| Crystal | Symmetry | Theory | Computed minimum vertical band gap [eV] |
|---|---|---|---|
| GeCl2 | #164 | HSEsol | 3.445 |